Computed values

When MnNi3S4 (P-43m) (ε_biax = -1.5% in the (110) plane) is calculated with LDA, the electronic DOS in a window of about ±0.2 eV centered on the Fermi energy is 0.513 states/eV per atom.
When YAgZnAl2 (I4mm) is calculated with HSE06, the electronic DOS in a window of about ±0.2 eV centered on the Fermi energy is 0.348 states/eV per atom, the G_H is 37.38 GPa, the E_Hill is 97.81 GPa, the elastic stiffness c11 is 123.7 GPa, the elastic stiffness c12 is 53.33 GPa and the elastic stiffness c13 is 74.96 GPa.